Calculated properties

At the GGA-PBEsol level, KSe<sub>8</sub> (I-4m2) (remark: without LO-TO splitting) shows a top optical phonon of 281 cm⁻¹. At the GGA-PBEsol level, hafnium digermanide (P6<sub>2</sub>22) (remark: without LO-TO splitting) shows a top optical phonon of 222 cm⁻¹. At the PET-MAD-S 1.6+D3(BJ) (machine-learned potential) level, NaRa<sub>2</sub>O<sub>6</sub>Br (Fm-3m) (under biaxial strain of -1.5% in the (001) plane) (remark: without LO-TO splitting) shows a top optical phonon of 692 cm⁻¹. According to DFT-LDA, SiTe2 (P21/c) (remark: without LO-TO splitting) has a top optical phonon of 391 cm⁻¹.